First-principles data

Zr2Pt2GaSb [I-42d], at 300 K by r2SCAN => 50% quantile of the κ_L-weighted phonon frequency distribution 56 1/cm, 90% quantile of the κ_L-weighted phonon frequency distribution 116 1/cm
NiScON [P4/mmm], at 300 K by r2SCAN => 50% quantile of the κ_L-weighted phonon frequency distribution 72 1/cm, 90% quantile of the κ_L-weighted phonon frequency distribution 311 1/cm
rhombohedral B2 Mg1 O6 Zr1 [R-3], at 300 K by r2SCAN => 50% quantile of the κ_L-weighted phonon frequency distribution 96 1/cm, 90% quantile of the κ_L-weighted phonon frequency distribution 252 1/cm
alpha-P3N5 [C2/c], at 600 K by r2SCAN => 50% quantile of the κ_L-weighted phonon frequency distribution 207 1/cm, 90% quantile of the κ_L-weighted phonon frequency distribution 646 1/cm
akimotoite (MgSiO3), at 600 K by r2SCAN => 50% quantile of the κ_L-weighted phonon frequency distribution 156 1/cm, 90% quantile of the κ_L-weighted phonon frequency distribution 418 1/cm
CaHgO2 [R-3m], at 300 K by r2SCAN => 50% quantile of the κ_L-weighted phonon frequency distribution 59 1/cm, 90% quantile of the κ_L-weighted phonon frequency distribution 191 1/cm
Ba2ZnHfS5 [Cmc21], at 300 K by r2SCAN+rVV10 => 50% quantile of the κ_L-weighted phonon frequency distribution 37 1/cm, 90% quantile of the κ_L-weighted phonon frequency distribution 98 1/cm
α-Ni2P2O7 [P21/c], at 600 K by r2SCAN+U => 50% quantile of the κ_L-weighted phonon frequency distribution 64 1/cm, 90% quantile of the κ_L-weighted phonon frequency distribution 186 1/cm